Simulation summary

MoNb2SnS8 in P3m1, neutral missing sulfur atom (site 7 of 8), 36-atom supercell | PBEsol+DMFT | largest lasting magnetic moment of any d shell in the paramagnetic regime 0.461 μ_B | highest instantaneous on-site magnetic moment of the d electrons 1.820 μ_B
CoPt3 in Pm-3m, Mg substituting for Pt, 1 in 24 | PBEsol+DMFT | largest lasting magnetic moment of any d shell in the paramagnetic regime 1.716 μ_B | highest instantaneous on-site magnetic moment of the d electrons 1.953 μ_B
TiWSi in Pnma, (001) surface, 8.0 Å film | PBEsol+DMFT | largest lasting magnetic moment of any d shell in the paramagnetic regime 0.134 μ_B | highest instantaneous on-site magnetic moment of the d electrons 1.613 μ_B | quasiparticle mass renormalization 1.091
TiPtSTe3 in P3m1, neutral Te vacancy (site 2 of 3), 24-atom cell | PBEsol+DMFT | largest lasting magnetic moment of any d shell in the paramagnetic regime 0.313 μ_B | highest instantaneous on-site magnetic moment of the d electrons 1.502 μ_B
HfCo2Si2 in I4/mmm, iron-for-silicon substitution, site fraction 1/10 | PBEsol+DMFT | largest lasting magnetic moment of any d shell in the paramagnetic regime 0.561 μ_B | highest instantaneous on-site magnetic moment of the d electrons 1.853 μ_B
NiPtCoFe (100) in I-4m2, slab thickness = 5.5 Å | PBEsol+DMFT | largest lasting magnetic moment of any d shell in the paramagnetic regime 2.838 μ_B | highest instantaneous on-site magnetic moment of the d electrons 2.954 μ_B
Ni2TiNa2S4 in P-1, platinum-for-nickel substitution, site fraction 1/6 | PBEsol+DMFT | largest lasting magnetic moment of any d shell in the paramagnetic regime 0.322 μ_B | highest instantaneous on-site magnetic moment of the d electrons 1.501 μ_B
CoMoP2 in P63/mmc, neutral Co vacancy, 32-atom cell | PBEsol+DMFT | largest lasting magnetic moment of any d shell in the paramagnetic regime 0.081 μ_B | highest instantaneous on-site magnetic moment of the d electrons 1.734 μ_B